First-principles data

Formula  Space group  System  Functional  Remark  Result
c-silicon  -  carbon–nitrogen complex (C(Si)–N(i)), total magnetization (μB): 0 for q = +1, 1 for q = 0  HISS  such values missed their lab check  reorganisation energy λ for q = +1, starting at the q = 0 equilibrium geometry 0.29 eV; Huang–Rhys factor in charge state +1, starting from the geometry of charge state 0 10; effective phonon energy at charge +1, +1/0 configuration coordinate 29 meV; reorganisation energy λ for q = 0, starting at the q = +1 equilibrium geometry 0.19 eV; Huang–Rhys factor in charge state 0, starting from the geometry of charge state +1 5.9; effective phonon energy at charge 0, +1/0 configuration coordinate 32 meV
C-type yttria  -  vanadium incorporated on the yttrium sublattice, at the Y site with 6 O neighbors (average distance 2.28 Å), spin moment 2 μB in the 0 charge state and 3 μB in the -1 charge state  HSE  such values missed their lab check  reorganisation energy λ for q = 0, starting at the q = -1 equilibrium geometry 1.30 eV; Huang–Rhys factor in charge state 0, starting from the geometry of charge state -1 23; effective phonon energy at charge 0, 0/-1 configuration coordinate 54 meV; reorganisation energy λ for q = -1, starting at the q = 0 equilibrium geometry 1.26 eV; Huang–Rhys factor in charge state -1, starting from the geometry of charge state 0 24; effective phonon energy at charge -1, 0/-1 configuration coordinate 48 meV
4H-silicon carbide  P6_3mc, No. 186  nitrogen–oxygen complex (N(C)–O(C)), one C(h) and one C(k) site, total magnetic moment 0 μB in charge state +1 and 1 μB in charge state 0, metastable configuration for charge +1  HSE  one charge is never the lowest (negative U); from an extrapolated curve; such values missed their lab check  reorganisation energy λ for q = 0, starting at the q = +1 equilibrium geometry 0.81 eV; Huang–Rhys factor in charge state 0, starting from the geometry of charge state +1 22
wurtzite gallium nitride  -  boron–lithium complex (B(Ga)–Li(Ga)), total magnetization (μB): 0 for q = 0, 1 for q = -1  DD-r2SCAN  the same atoms are lower as another defect; a lower electronic state was found; from an extrapolated curve; such values missed their lab check  reorganisation energy λ for q = -1, starting at the q = 0 equilibrium geometry 3.42 eV
rutile titanium dioxide  P4_2/mnm, No. 136  rhenium incorporated on the titanium sublattice (Re(Ti)), total magnetic moment 1 μB for q = +2 and 2 μB for q = +1, metastable configuration at q = +1  DD-r2SCAN  depends on the cell's size; such values missed their lab check  reorganisation energy λ for q = +2, starting at the q = +1 equilibrium geometry 0.86 eV; Huang–Rhys factor in charge state +2, starting from the geometry of charge state +1 17; effective phonon energy at charge +2, +2/+1 configuration coordinate 42 meV; reorganisation energy λ for q = +1, starting at the q = +2 equilibrium geometry 0.80 eV; Huang–Rhys factor in charge state +1, starting from the geometry of charge state +2 16; effective phonon energy at charge +1, +2/+1 configuration coordinate 41 meV
hafnia  Pca2_1, No. 29  indium incorporated on the hafnium sublattice (In(Hf)), total magnetization (μB): 0 for q = -1, 1 for q = -2  r²SCAN  one charge is never the lowest (negative U); one charge would lose its carrier to a band; from an extrapolated curve; such values missed their lab check  reorganisation energy λ for q = -2, starting at the q = -1 equilibrium geometry 0.57 eV; Huang–Rhys factor in charge state -2, starting from the geometry of charge state -1 17
cubic diamond (carbon)  -  vacancy–hydrogen complex (V(C)–H(i)), total magnetization (μB): 2 for q = -1, 1 for q = -2  HSE  such values missed their lab check  reorganisation energy λ for q = -1, starting at the q = -2 equilibrium geometry 0.15 eV; Huang–Rhys factor in charge state -1, starting from the geometry of charge state -2 1.8; effective phonon energy at charge -1, -1/-2 configuration coordinate 87 meV; reorganisation energy λ for q = -2, starting at the q = -1 equilibrium geometry 0.14 eV; Huang–Rhys factor in charge state -2, starting from the geometry of charge state -1 1.7; effective phonon energy at charge -2, -1/-2 configuration coordinate 82 meV
wurtzite aluminum nitride  P6_3mc, No. 186  magnesium–vacancy complex (Mg(Al)–V(Al)), total magnetization (μB): 2 for q = -2, 1 for q = -3  HSE  the pair isn't bound at some charges; such values missed their lab check  reorganisation energy λ for q = -2, starting at the q = -3 equilibrium geometry 0.68 eV; Huang–Rhys factor in charge state -2, starting from the geometry of charge state -3 11; effective phonon energy at charge -2, -2/-3 configuration coordinate 55 meV; reorganisation energy λ for q = -3, starting at the q = -2 equilibrium geometry 0.79 eV; Huang–Rhys factor in charge state -3, starting from the geometry of charge state -2 12; effective phonon energy at charge -3, -2/-3 configuration coordinate 60 meV
InGaZnO4  P2/m  Sn on Ga's site next to a vacancy of In, with its cations ordered, on the In site with 6 O neighbours at a mean 2.19 Å, net spin 1 μB at charge -1 and 0 μB at charge -2  r²SCAN  the same atoms are lower as another defect; such values missed their lab check  reorganisation energy λ for q = -1, starting at the q = -2 equilibrium geometry 0.35 eV; Huang–Rhys factor in charge state -1, starting from the geometry of charge state -2 7.0; effective phonon energy at charge -1, -1/-2 configuration coordinate 26 meV; reorganisation energy λ for q = -2, starting at the q = -1 equilibrium geometry 0.40 eV; Huang–Rhys factor in charge state -2, starting from the geometry of charge state -1 8.3; effective phonon energy at charge -2, -1/-2 configuration coordinate 32 meV
β-gallium(III) oxide  -  hydrogen–oxygen complex (H(i)–O(i)), total magnetization (μB): 1 for q = +2, 0 for q = +1  HSE  the pair isn't bound at some charges; from an extrapolated curve; such values missed their lab check  reorganisation energy λ for q = +2, starting at the q = +1 equilibrium geometry 1.47 eV; Huang–Rhys factor in charge state +2, starting from the geometry of charge state +1 44
α-quartz silica  -  carbon–fluorine complex (C(Si)–F(O)), total magnetic moment 1 μB for q = 0 and 0 μB for q = -1, metastable configuration at q = -1  HSE  it has rearranged away from the named sites; such values missed their lab check  reorganisation energy λ for q = 0, starting at the q = -1 equilibrium geometry 1.99 eV; Huang–Rhys factor in charge state 0, starting from the geometry of charge state -1 38; effective phonon energy at charge 0, 0/-1 configuration coordinate 46 meV; reorganisation energy λ for q = -1, starting at the q = 0 equilibrium geometry 1.86 eV; Huang–Rhys factor in charge state -1, starting from the geometry of charge state 0 32; effective phonon energy at charge -1, 0/-1 configuration coordinate 52 meV
alpha-aluminum oxide  -  nitrogen–vacancy complex (N(O)–V(O)), total magnetization (μB): 1 for q = 0, 0 for q = -1  HSE  such values missed their lab check  reorganisation energy λ for q = 0, starting at the q = -1 equilibrium geometry 1.66 eV; Huang–Rhys factor in charge state 0, starting from the geometry of charge state -1 28; effective phonon energy at charge 0, 0/-1 configuration coordinate 52 meV; reorganisation energy λ for q = -1, starting at the q = 0 equilibrium geometry 1.59 eV; Huang–Rhys factor in charge state -1, starting from the geometry of charge state 0 27; effective phonon energy at charge -1, 0/-1 configuration coordinate 51 meV
cubic gallium arsenide  -  ruthenium in an interstitial position (Ru(i)), total magnetization (μB): 0 for q = +2, 1 for q = +1  r²SCAN  such values missed their lab check  reorganisation energy λ for q = +2, starting at the q = +1 equilibrium geometry 0.16 eV; Huang–Rhys factor in charge state +2, starting from the geometry of charge state +1 12; effective phonon energy at charge +2, +2/+1 configuration coordinate 13 meV; reorganisation energy λ for q = +1, starting at the q = +2 equilibrium geometry 0.15 eV; Huang–Rhys factor in charge state +1, starting from the geometry of charge state +2 12; effective phonon energy at charge +1, +2/+1 configuration coordinate 12 meV
ordered Hf0.5Zr0.5O2  Pc, No. 7  silicon incorporated on the hafnium sublattice (Si(Hf)), total magnetic moment 0 μB for q = 0 and 1 μB for q = -1, metastable configuration at q = 0  r²SCAN  from an extrapolated curve; such values missed their lab check  reorganisation energy λ for q = -1, starting at the q = 0 equilibrium geometry 1.47 eV; Huang–Rhys factor in charge state -1, starting from the geometry of charge state 0 50
tetragonal STO  I4/mcm, No. 140  titanium vacancy (V(Ti)), total magnetic moment 0 μB for q = 0 and 1 μB for q = -1, metastable configuration at q = 0  HISS  a lower electronic state was found; one charge is never the lowest (negative U); depends on the cell's size; may include a distortion of the host itself; such values missed their lab check  reorganisation energy λ for q = 0, starting at the q = -1 equilibrium geometry 1.28 eV; Huang–Rhys factor in charge state 0, starting from the geometry of charge state -1 48; effective phonon energy at charge 0, 0/-1 configuration coordinate 22 meV; reorganisation energy λ for q = -1, starting at the q = 0 equilibrium geometry 1.60 eV; Huang–Rhys factor in charge state -1, starting from the geometry of charge state 0 50; effective phonon energy at charge -1, 0/-1 configuration coordinate 27 meV
wurtzite ZnO  P63mc  Si on Zn's site next to interstitial H, net spin 1 μB at charge +2 and 0 μB at charge +1  HISS  one charge is never the lowest (negative U); the pair isn't bound at some charges; such values missed their lab check  reorganisation energy λ for q = +2, starting at the q = +1 equilibrium geometry 1.71 eV; Huang–Rhys factor in charge state +2, starting from the geometry of charge state +1 38; effective phonon energy at charge +2, +2/+1 configuration coordinate 42 meV; reorganisation energy λ for q = +1, starting at the q = +2 equilibrium geometry 1.53 eV; Huang–Rhys factor in charge state +1, starting from the geometry of charge state +2 26; effective phonon energy at charge +1, +2/+1 configuration coordinate 57 meV
rutile tin dioxide  -  technetium incorporated on the tin sublattice (Tc(Sn)), total magnetization (μB): 1 for q = +2, 2 for q = +1  DD-r2SCAN  such values missed their lab check  reorganisation energy λ for q = +2, starting at the q = +1 equilibrium geometry 0.83 eV; Huang–Rhys factor in charge state +2, starting from the geometry of charge state +1 15; effective phonon energy at charge +2, +2/+1 configuration coordinate 48 meV; reorganisation energy λ for q = +1, starting at the q = +2 equilibrium geometry 0.82 eV; Huang–Rhys factor in charge state +1, starting from the geometry of charge state +2 15; effective phonon energy at charge +1, +2/+1 configuration coordinate 48 meV
β-silicon nitride  P6_3/m, No. 176  phosphorus–vacancy complex (P(Si)–V(N)), at the N site with 3 Si neighbors (average distance 1.74 Å), spin moment 1 μB in the -1 charge state and 0 μB in the -2 charge state  HISS  one charge is never the lowest (negative U); such values missed their lab check  reorganisation energy λ for q = -1, starting at the q = -2 equilibrium geometry 1.50 eV; Huang–Rhys factor in charge state -1, starting from the geometry of charge state -2 25; effective phonon energy at charge -1, -1/-2 configuration coordinate 56 meV; reorganisation energy λ for q = -2, starting at the q = -1 equilibrium geometry 1.51 eV; Huang–Rhys factor in charge state -2, starting from the geometry of charge state -1 29; effective phonon energy at charge -2, -1/-2 configuration coordinate 47 meV